First-principles data

| crystal | system | method | remark | EA_adiab [eV] |
|---|---|---|---|---|
| gaseous HfF | name: hafnium monofluoride | CCSD(T)//ωB97X-D3(BJ) | not checked against measurements; more diffuse functions might bind the anion more; the ion is at best metastable | 0.11 |